Relaxed structures from a DFT study of these cases:
- an O vacancy with added F near the interface of amorphous SiO2 on β-Ga2O3(-201)
- an O vacancy near the interface of amorphous SiO2 on β-Ga2O3(-201)

They can include metastable forms and reference structures, such as a clean host or a free molecule. Learned potentials proposed many of the starting structures, and made any amorphous part.

A periodic cell (FGa60O156Si33, charge +1), relaxed in r2SCAN:
250
Lattice="10.5862 0 0 0.3246 10.5813 0 0 0 27.0751" pbc="T T T"
Ga 3.967 6.855 0.306
Ga 7.926 0.632 0.47
Ga 10.179 2.91 0.612
Ga 1.665 4.786 0.665
O 9.722 1.128 0.877
O 3.423 5.174 0.88
O 5.72 7.183 0.854
O 7.967 9.412 0.892
O 1.368 3.023 1.035
O 2.049 0.271 1.109
O 8.837 6.56 1.145
O 10.654 8.91 1.231
Ga 6.288 8.845 1.28
O 2.942 8.017 1.389
O 6.878 1.672 1.506
O 4.073 2.404 1.491
O 6.233 4.489 1.484
O 5.075 10.143 1.492
O 9.011 3.872 1.597
O 0.739 6.01 1.659
Ga 4.477 4.133 2.238
Ga 0.074 0.067 2.265
Ga 6.538 6.141 2.313
Ga 8.958 8.445 2.264
Ga 5.254 1.215 2.381
Ga 2.395 2.102 2.353
Ga 7.395 3.271 2.376
Ga 1.397 7.559 2.433
Ga 3.456 9.626 2.369
Ga 9.636 5.464 2.578
O 7.118 7.992 2.957
O 0.748 1.521 3.274
O 1.638 9.332 3.313
O 9.449 10.048 3.258
O 3.435 0.765 3.429
O 2.911 3.671 3.383
O 5.022 5.709 3.373
O 9.995 7.293 3.433
O 5.713 2.908 3.485
O 7.885 5.284 3.467
O 6.303 0.101 3.66
O 8.492 2.277 3.69
O 10.684 4.37 3.732
O 4.468 8.562 3.658
O 2.26 6.533 3.777
Ga 7.981 0.597 4.186
Ga 10.201 2.669 4.206
Ga 1.804 4.817 4.25
Ga 3.981 6.897 4.256
Ga 6.13 9.038 4.257
Ga 1.52 9.43 5.218
Ga 3.388 0.946 5.287
Ga 5.569 3.084 5.303
Ga 7.751 5.221 5.317
Ga 9.922 7.324 5.304
O 3.198 9.848 5.837
O 5.069 1.402 5.88
O 7.262 3.547 5.885
O 9.449 5.646 5.893
O 1.02 7.778 5.859
O 0.035 0.046 6.008
O 6.567 6.42 6.034
O 8.714 8.515 6.007
O 7.867 0.711 6.064
O 2.242 2.151 6.075
O 10.083 2.809 6.078
O 4.413 4.267 6.091
O 1.664 4.919 6.108
O 3.83 7.037 6.105
O 5.998 9.159 6.086
Ga 9.383 10.039 7.044
Ga 6.089 0.36 7.131
Ga 0.691 1.561 7.083
Ga 8.291 2.457 7.085
Ga 2.878 3.673 7.131
Ga 10.496 4.547 7.116
Ga 5.039 5.799 7.111
Ga 2.073 6.674 7.095
Ga 7.194 7.925 7.111
Ga 4.224 8.806 7.113
O 9.499 1.218 8.092
O 3.27 5.422 8.131
O 0.531 6.085 8.13
O 5.442 7.553 8.1
O 2.683 8.208 8.119
O 7.614 9.679 8.095
O 4.849 10.351 8.122
O 6.766 1.875 8.178
O 1.104 3.315 8.164
O 8.946 3.946 8.172
O 1.697 0.497 8.331
O 6.093 4.726 8.328
O 8.25 6.823 8.307
O 10.413 8.959 8.263
O 3.918 2.614 8.383
Ga 9.944 7.282 8.846
Ga 7.776 5.15 8.913
Ga 1.514 9.399 8.87
Ga 3.377 0.945 8.971
Ga 5.597 3.068 8.978
Ga 9.383 1.336 9.933
Ga 0.981 3.428 10.042
Ga 3.144 5.529 9.988
Ga 5.298 7.676 9.96
Ga 7.475 9.819 9.967
O 7.017 8.098 10.424
O 9.2 10.245 10.431
O 4.84 5.979 10.48
O 0.449 1.768 10.598
O 2.671 3.865 10.611
O 9.862 7.321 10.704
O 4.211 8.937 10.685
O 1.361 9.439 10.717
O 6.027 0.378 10.834
O 3.193 1.117 10.803
O 5.63 3.239 10.838
O 7.685 5.199 10.788
O 2.038 6.773 10.771
O 10.379 4.582 10.905
O 8.363 2.279 11.265
Ga 8.018 7.041 11.618
Ga 10.269 9.173 11.647
Ga 0.506 6.174 11.718
Ga 2.717 8.35 11.742
Ga 5.773 4.935 11.8
Ga 1.522 0.719 11.913
Ga 4.751 10.445 11.942
Ga 6.491 1.86 11.991
Ga 3.594 2.825 12.028
Ga 8.816 4.13 11.977
O 8.69 8.646 12.476
O 6.427 6.466 12.64
O 10.45 0.152 12.704
O 3.001 10.009 12.685
O 4.812 1.588 12.786
Ga 9.188 1.406 12.938
O 1.991 2.3 12.936
O 4.242 4.437 12.852
O 9.055 5.953 12.931
O 0.774 7.909 12.885
O 1.469 5.128 12.977
O 3.715 7.289 12.973
O 7.066 3.657 13.139
O 5.763 9.37 13.191
O 9.757 3.102 13.337
O 7.551 0.729 13.362
Ga 3.121 5.71 13.606
Ga 7.541 9.5 13.583
Ga 5.439 7.629 13.716
Ga 0.906 3.532 13.759
Si 8.509 6.554 14.43
O 7.47 7.823 14.548
Si 0.666 7.856 14.529
Si 7.113 3.817 14.802
O 1.795 6.77 14.981
O 7.904 5.211 15.137
O 9.88 7.175 15.065
O 1.008 9.254 15.235
O 5.621 3.903 15.442
O 4.876 7.23 15.388
O 7.812 2.495 15.459
O 0.847 4.172 15.474
O 3.262 5.099 15.673
O 9.401 0.273 15.785
Si 1.638 5.464 15.975
O 1.251 1.152 16.244
Si 0.642 10.395 16.333
Si 8.212 1.224 16.384
O 3.401 2.698 16.377
Si 4.318 4.021 16.371
O 6.948 0.299 16.801
Si 4.914 7.989 16.774
O 4.003 9.358 16.851
Si 2.215 2.011 17.242
O 6.435 8.444 17.164
O 1.096 6.054 17.343
O 8.894 1.755 17.724
O 0.85 9.771 17.819
O 4.681 4.484 17.879
Si 6.829 9.793 17.948
O 4.333 7.046 17.971
O 8.298 4.292 18.116
O 2.999 1.041 18.246
O 1.407 3.061 18.18
Si 3.944 10.153 18.279
O 9.273 6.616 18.57
Si 0.3 6.378 18.724
Si 8.545 2.862 18.813
Si 4.978 5.817 18.788
O 5.499 10.294 18.751
O 6.57 6.119 18.876
Si 8.085 5.615 19.043
O 8.009 9.497 19.015
O 2.907 9.333 19.208
O 0.925 7.659 19.407
Si 1.267 9.234 19.469
O 7.183 2.494 19.612
Si 0.717 3.501 19.592
O 0.575 5.098 19.649
O 9.839 2.85 19.763
O 10.438 10.037 19.904
O 4.31 5.682 20.258
Si 8.891 9.796 20.332
O 8.292 5.217 20.599
O 1.526 3.061 20.877
O 8.077 0.551 21.048
Si 7.23 1.892 21.122
O 1.68 9.383 21.17
F 4.87 9.935 21.374
O 8.829 8.644 21.48
O 5.747 1.639 21.651
Si 4.532 5.265 21.824
O 3.163 1.477 21.9
Si 7.658 4.573 21.941
O 6.06 4.77 21.929
O 7.954 2.985 22.055
Si 4.547 0.727 22.15
Si 2.441 2.896 22.165
O 3.525 4.075 22.24
Si 1.53 9.495 22.776
O 4.269 6.454 22.894
Si 9.224 8.775 23.064
O 0.803 0.417 23.184
O 8.358 5.254 23.203
O 10.845 8.556 23.203
O 1.549 2.846 23.54
O 2.903 9.21 23.586
O 8.835 10.277 23.563
O 4.629 0.389 23.72
O 8.408 7.72 23.957
Si 0.851 1.585 24.284
O 5.271 8.473 24.332
Si 7.857 6.249 24.36
Si 4.856 6.898 24.354
Si 4.244 9.696 24.409
O 6.269 6.143 24.532
O 9.891 1.707 24.788
Si 8.835 0.447 24.955
O 1.683 1.241 25.649
O 3.835 6.69 25.58
O 7.598 0.987 25.802
O 8.438 5.759 25.767
O 9.784 9.818 25.881
O 3.96 10.121 25.958
O 1.645 9.251 26.23
O 10.518 7.267 26.265
Si 10.758 8.805 26.637
Si 2.519 10.573 26.554
O 10.578 4.668 26.715
Si 9.602 6.041 26.816

A periodic cell (FGa60O156Si33, charge +1), relaxed in r2SCAN:
250
Lattice="10.5862 0 0 0.3246 10.5813 0 0 0 27.0751" pbc="T T T"
Ga 7.938 0.578 0.398
Ga 3.993 6.752 0.368
Ga 10.223 2.858 0.643
Ga 1.698 4.737 0.704
O 9.733 1.076 0.839
O 5.745 7.129 0.861
O 7.991 9.365 0.874
O 3.434 5.117 1.019
O 2.176 0.255 1.062
O 1.394 2.987 1.101
O 8.861 6.524 1.147
O 10.651 8.883 1.234
Ga 6.316 8.795 1.265
O 2.959 7.962 1.385
O 5.102 10.097 1.432
O 6.91 1.63 1.451
O 4.108 2.372 1.493
O 6.258 4.454 1.493
O 9.041 3.84 1.593
O 0.74 5.988 1.645
Ga 0.043 0.029 2.282
Ga 5.287 1.167 2.334
Ga 7.422 3.219 2.343
Ga 4.517 4.074 2.296
Ga 6.563 6.101 2.328
Ga 8.965 8.404 2.259
Ga 3.473 9.595 2.324
Ga 2.435 2.041 2.359
Ga 1.409 7.524 2.442
Ga 9.653 5.434 2.596
O 7.13 7.968 2.955
O 0.749 1.472 3.271
O 1.639 9.311 3.29
O 9.437 10.01 3.271
O 3.452 0.715 3.415
O 5.06 5.673 3.41
O 10.012 7.271 3.432
O 5.745 2.874 3.475
O 2.953 3.588 3.45
O 7.913 5.274 3.476
O 6.305 0.079 3.634
O 4.475 8.535 3.629
O 8.507 2.243 3.672
O 10.711 4.332 3.727
O 2.278 6.486 3.767
Ga 7.974 0.578 4.187
Ga 10.211 2.636 4.209
Ga 3.992 6.875 4.247
Ga 6.127 9.021 4.244
Ga 1.831 4.77 4.253
Ga 1.504 9.449 5.199
Ga 3.373 0.953 5.268
Ga 5.563 3.088 5.289
Ga 7.746 5.226 5.322
Ga 9.911 7.339 5.299
O 1.013 7.792 5.839
O 3.181 9.856 5.823
O 5.052 1.41 5.863
O 7.252 3.552 5.881
O 9.444 5.66 5.889
O 0.016 0.065 5.996
O 6.557 6.43 6.028
O 8.7 8.53 5.999
O 7.843 0.723 6.062
O 2.222 2.158 6.061
O 10.062 2.82 6.076
O 4.408 4.276 6.08
O 1.654 4.93 6.105
O 3.822 7.05 6.092
O 5.981 9.167 6.069
Ga 9.36 10.068 7.042
Ga 6.068 0.38 7.12
Ga 0.664 1.582 7.086
Ga 8.271 2.477 7.102
Ga 2.865 3.682 7.112
Ga 10.478 4.566 7.112
Ga 5.029 5.812 7.1
Ga 2.058 6.691 7.071
Ga 7.172 7.943 7.1
Ga 4.206 8.819 7.096
O 9.469 1.244 8.109
O 1.081 3.339 8.147
O 3.259 5.445 8.107
O 0.518 6.112 8.13
O 5.421 7.574 8.093
O 2.663 8.221 8.111
O 7.588 9.695 8.086
O 4.831 10.367 8.104
O 6.73 1.898 8.176
O 8.916 3.985 8.168
O 10.392 8.985 8.238
O 1.684 0.521 8.316
O 6.069 4.753 8.338
O 8.22 6.846 8.302
O 3.897 2.638 8.368
Ga 9.912 7.315 8.815
Ga 1.491 9.425 8.839
Ga 7.749 5.182 8.934
Ga 3.366 0.965 8.952
Ga 5.569 3.096 8.985
Ga 3.119 5.565 9.947
Ga 9.315 1.4 9.975
Ga 0.933 3.475 10.019
Ga 5.253 7.726 9.951
Ga 7.444 9.846 9.953
O 6.97 8.135 10.435
O 9.159 10.283 10.42
O 4.795 6.038 10.5
O 0.411 1.818 10.579
O 2.618 3.921 10.592
O 9.803 7.4 10.675
O 4.181 9.01 10.654
O 1.323 9.48 10.681
O 6.007 0.4 10.837
O 3.185 1.181 10.778
O 5.529 3.291 10.85
O 10.282 4.625 10.834
O 7.605 5.276 10.813
O 2.036 6.784 10.819
O 8.234 2.407 11.149
Ga 0.388 6.234 11.635
Ga 10.213 9.227 11.624
Ga 7.925 7.098 11.663
Ga 2.68 8.454 11.704
Ga 5.746 5.004 11.825
Ga 1.502 0.784 11.855
Ga 8.756 4.113 11.935
Ga 6.516 1.886 11.954
Ga 3.616 2.847 11.959
Ga 4.738 10.493 11.958
O 8.646 8.696 12.516
O 10.454 0.179 12.669
O 6.339 6.54 12.739
O 2.974 10.092 12.661
O 4.836 1.638 12.778
O 4.157 4.5 12.831
O 0.763 7.961 12.825
O 1.99 2.346 12.897
O 1.317 5.172 12.881
O 9.013 6.034 12.918
O 3.693 7.424 12.966
O 7.037 3.782 13.129
Ga 2.973 5.827 13.225
O 5.716 9.422 13.241
Ga 9.284 1.349 13.341
O 9.736 3.119 13.321
O 7.56 0.78 13.379
Ga 7.486 9.553 13.626
Ga 0.902 3.57 13.707
Ga 5.355 7.711 13.881
Si 8.51 6.657 14.421
Si 0.701 7.898 14.461
O 7.419 7.882 14.634
Si 7.073 3.991 14.777
O 1.821 6.764 14.867
O 9.885 7.309 15.015
O 1.037 9.35 15.107
O 7.969 5.301 15.156
O 9.643 0.853 15.362
O 0.977 4.184 15.418
O 5.601 4.199 15.405
O 7.685 2.634 15.465
O 4.629 7.6 15.557
Si 1.681 5.518 15.958
O 3.268 5.247 16.122
Si 0.65 10.562 16.098
Si 8.287 1.355 16.211
O 3.582 2.72 16.272
O 7.38 0.019 16.39
O 1.466 1.084 16.401
Si 4.377 4.117 16.452
O 0.877 6.21 17.148
Si 4.611 8.092 17.062
Si 2.516 2.018 17.26
O 5.982 8.904 17.336
O 10.613 9.909 17.433
O 3.456 9.159 17.53
O 8.806 1.739 17.674
Si 7.064 9.957 17.772
O 4.902 4.351 17.976
O 3.45 1.099 18.199
O 1.785 3.148 18.186
O 8.296 4.264 18.194
O 4.379 6.911 18.156
O 6.169 0.68 18.58
Si 0.265 6.519 18.601
O 9.229 6.608 18.649
Si 3.393 10.22 18.748
Si 8.755 2.859 18.814
O 8.035 9.171 18.808
Si 5.041 5.672 18.932
Si 0.514 9.549 18.955
O 6.605 6.085 19.09
O 0.781 7.962 19.094
Si 8.114 5.567 19.168
O 1.85 10.388 19.188
O 10.162 2.896 19.535
Si 0.988 3.68 19.507
O 0.769 5.28 19.491
O 7.57 2.457 19.882
Si 6.515 1.22 20.061
O 4.242 9.904 20.111
O 10.047 10.075 20.063
Si 8.545 9.521 20.314
O 4.338 5.393 20.371
O 8.427 5.106 20.687
F 5.276 1.827 20.779
O 7.214 0.062 20.907
O 1.665 3.419 20.909
O 8.598 8.346 21.417
O 2.775 1.219 21.536
Si 3.52 10.253 21.543
O 2.238 9.237 21.602
O 8.204 2.722 21.917
Si 7.766 4.296 21.931
O 6.174 4.485 21.921
Si 4.617 4.901 21.913
Si 2.445 2.687 22.092
O 3.735 3.617 22.363
O 4.398 10.064 22.899
O 4.319 6.081 22.989
O 10.723 8.223 23.003
Si 9.11 8.487 22.966
Si 1.52 9.041 23.04
O 8.386 4.875 23.299
O 1.509 2.544 23.423
O 8.795 9.998 23.477
O 1.273 10.548 23.557
O 8.339 7.41 23.87
O 2.669 8.424 23.998
Si 0.814 1.38 24.301
Si 4.053 9.262 24.279
Si 7.87 5.953 24.401
Si 4.867 6.572 24.455
O 5.22 8.174 24.471
O 9.804 1.516 24.57
O 6.292 5.832 24.614
Si 8.791 0.243 24.839
O 3.886 10.205 25.617
O 7.57 0.793 25.71
O 3.858 6.336 25.681
O 1.534 1.29 25.767
O 8.512 5.613 25.814
O 9.808 9.694 25.81
O 10.566 7.208 26.276
O 1.674 9.239 26.302
Si 2.222 0.003 26.498
Si 10.788 8.753 26.648
O 10.649 4.602 26.73
Si 9.669 5.976 26.852

A periodic cell (FGa60O156Si33, charge +2, net moment 1 μB), relaxed in r2SCAN:
250
Lattice="10.5862 0 0 0.3246 10.5813 0 0 0 27.0751" pbc="T T T"
Ga 4.017 6.756 0.327
Ga 7.96 0.583 0.413
Ga 10.248 2.86 0.606
Ga 1.716 4.751 0.697
O 9.755 1.081 0.865
O 5.762 7.133 0.854
O 8.013 9.373 0.897
O 3.463 5.118 1.007
O 2.234 0.29 1.07
O 1.424 2.989 1.091
O 8.874 6.51 1.134
O 10.665 8.887 1.246
Ga 6.337 8.793 1.256
O 2.99 7.964 1.374
O 6.911 1.621 1.472
O 4.15 2.384 1.549
O 6.263 4.458 1.502
O 5.141 10.112 1.458
O 9.069 3.825 1.584
O 0.771 5.987 1.659
Ga 0.043 0.021 2.293
Ga 7.439 3.229 2.312
Ga 4.546 4.19 2.344
Ga 6.611 6.106 2.307
Ga 8.987 8.4 2.267
Ga 3.497 9.593 2.307
Ga 5.364 1.105 2.434
Ga 2.369 2.036 2.401
Ga 1.436 7.532 2.43
Ga 9.678 5.429 2.578
O 7.153 7.956 2.956
O 0.743 1.467 3.297
O 1.675 9.322 3.287
O 9.464 9.998 3.299
O 3.493 0.768 3.406
O 2.97 3.601 3.404
O 5.1 5.714 3.431
O 10.028 7.264 3.432
O 5.681 2.84 3.465
O 7.938 5.256 3.468
O 4.498 8.559 3.635
O 6.353 0.047 3.69
O 8.494 2.244 3.674
O 0.149 4.326 3.717
O 2.309 6.489 3.757
Ga 8.021 0.568 4.226
Ga 10.194 2.652 4.215
Ga 1.845 4.781 4.248
Ga 4.008 6.904 4.26
Ga 6.165 8.979 4.268
Ga 1.526 9.442 5.205
Ga 3.397 0.952 5.285
Ga 5.569 3.074 5.304
Ga 7.759 5.216 5.314
Ga 9.926 7.333 5.3
O 1.032 7.784 5.832
O 3.208 9.854 5.818
O 5.078 1.394 5.875
O 7.262 3.537 5.869
O 9.457 5.651 5.881
O 0.043 0.053 6.012
O 6.579 6.421 6.034
O 8.72 8.524 6.012
O 7.875 0.716 6.089
O 2.24 2.157 6.061
O 10.071 2.811 6.079
O 4.416 4.273 6.074
O 1.671 4.925 6.098
O 3.841 7.053 6.099
O 6.003 9.153 6.089
Ga 6.092 0.364 7.135
Ga 0.687 1.572 7.094
Ga 8.29 2.466 7.114
Ga 2.875 3.687 7.119
Ga 10.49 4.563 7.105
Ga 5.043 5.806 7.104
Ga 2.072 6.693 7.077
Ga 7.198 7.928 7.117
Ga 4.227 8.815 7.112
Ga 9.392 10.052 7.068
O 9.504 1.232 8.118
O 1.089 3.331 8.141
O 3.271 5.446 8.109
O 0.531 6.101 8.126
O 5.444 7.557 8.1
O 2.68 8.223 8.107
O 7.609 9.685 8.104
O 4.857 10.36 8.127
O 6.748 1.886 8.186
O 8.935 3.979 8.165
O 1.716 0.516 8.341
O 6.087 4.735 8.339
O 8.244 6.838 8.32
O 10.418 8.97 8.265
O 3.911 2.638 8.369
Ga 9.939 7.298 8.848
Ga 7.766 5.17 8.936
Ga 1.52 9.415 8.875
Ga 3.395 0.97 8.964
Ga 5.583 3.085 8.986
Ga 9.373 1.374 9.983
Ga 0.922 3.47 10.008
Ga 3.111 5.601 9.955
Ga 5.279 7.684 9.954
Ga 7.455 9.835 9.966
O 9.161 10.28 10.442
O 4.811 5.996 10.489
O 6.981 8.13 10.457
O 0.466 1.799 10.592
O 2.608 3.94 10.553
O 9.813 7.372 10.705
O 4.181 8.937 10.666
O 1.335 9.487 10.71
O 3.274 1.206 10.817
O 7.615 5.257 10.814
O 2.009 6.825 10.766
O 6.003 0.384 10.876
O 5.525 3.233 10.869
O 10.326 4.625 10.882
O 8.261 2.436 11.065
Ga 10.222 9.214 11.633
Ga 0.455 6.225 11.688
Ga 7.956 7.078 11.666
Ga 5.749 4.991 11.834
Ga 2.678 8.396 11.764
Ga 1.522 0.738 11.91
Ga 6.623 1.881 11.906
Ga 3.534 2.924 11.899
Ga 8.779 4.108 11.931
Ga 4.713 10.358 11.903
O 8.655 8.686 12.536
O 10.453 0.17 12.684
O 4.829 1.627 12.722
O 6.354 6.521 12.736
O 2.993 10.049 12.682
O 4.192 4.453 12.832
O 0.744 7.951 12.839
O 2.001 2.345 12.912
O 1.431 5.17 12.927
O 9.016 6.008 12.94
O 3.703 7.333 13
O 7.051 3.722 13.105
O 7.561 0.784 13.334
O 9.739 3.094 13.306
O 5.71 9.425 13.25
Ga 9.307 1.322 13.422
Ga 3.077 5.749 13.547
Ga 7.484 9.546 13.624
Ga 0.891 3.581 13.705
Ga 5.366 7.701 13.891
Si 8.469 6.635 14.427
Si 0.63 7.927 14.476
O 7.377 7.867 14.624
Si 7.071 3.941 14.757
O 1.734 6.823 14.924
O 9.825 7.315 15.038
O 7.912 5.277 15.148
O 0.981 9.376 15.1
O 5.572 4.091 15.336
O 9.6 0.831 15.371
O 0.818 4.215 15.424
O 7.672 2.59 15.451
O 4.598 7.58 15.552
O 3.224 5.175 15.665
Si 1.595 5.519 15.922
Si 0.605 10.551 16.133
Si 8.243 1.317 16.234
O 3.454 2.712 16.229
Si 4.297 4.082 16.309
O 1.397 1.088 16.439
O 7.668 10.553 16.372
Si 4.605 8.104 17.052
O 1.019 6.157 17.249
Si 2.427 2.046 17.292
O 6.046 8.772 17.329
O 10.57 9.869 17.448
O 3.535 9.263 17.485
O 8.771 1.683 17.686
O 4.687 4.419 17.837
Si 7.052 9.899 17.775
O 8.305 4.228 18.094
O 4.26 6.94 18.139
O 1.684 3.197 18.174
O 3.378 1.179 18.255
O 6.088 0.606 18.542
O 9.19 6.587 18.51
Si 0.224 6.497 18.617
Si 3.389 10.26 18.75
Si 8.677 2.835 18.804
O 8.043 9.174 18.833
Si 4.964 5.682 18.851
O 6.547 6.034 18.881
Si 8.067 5.544 19.03
Si 0.48 9.532 18.978
O 0.712 7.941 19.128
O 1.835 10.345 19.163
Si 0.886 3.67 19.528
O 10.08 2.857 19.55
O 0.63 5.264 19.557
O 7.443 2.5 19.793
Si 6.451 1.242 19.992
O 4.219 9.917 20.113
O 10.04 10.096 20.089
O 4.362 5.375 20.324
Si 8.525 9.572 20.339
O 8.337 5.13 20.57
F 5.189 1.812 20.705
O 7.19 0.13 20.879
O 1.613 3.402 20.901
O 2.74 1.225 21.545
O 8.558 8.415 21.464
Si 3.499 10.267 21.546
O 2.211 9.259 21.618
O 6.174 4.447 21.92
Si 7.778 4.375 21.895
Si 4.629 4.895 21.878
Si 2.424 2.702 22.081
O 8.348 2.838 22.05
O 3.715 3.634 22.322
O 4.383 10.078 22.9
O 4.337 6.085 22.952
O 10.693 8.272 23.037
Si 9.085 8.572 23.003
Si 1.498 9.075 23.058
O 8.404 5.083 23.196
O 1.52 2.579 23.439
O 8.817 10.105 23.485
O 0.938 0.002 23.59
O 8.298 7.559 23.967
O 2.646 8.451 24.016
Si 0.833 1.422 24.323
Si 4.043 9.271 24.275
Si 7.873 6.049 24.372
Si 4.869 6.574 24.423
O 5.203 8.179 24.462
O 6.302 5.862 24.613
O 9.836 1.578 24.654
Si 8.808 0.307 24.864
O 3.903 10.208 25.628
O 7.584 0.845 25.742
O 3.857 6.322 25.654
O 1.577 1.328 25.784
O 8.541 5.628 25.762
O 9.803 9.727 25.831
O 10.583 7.228 26.286
O 1.676 9.275 26.33
Si 2.244 0.025 26.498
Si 10.789 8.777 26.649
O 10.669 4.614 26.728
Si 9.674 5.986 26.818
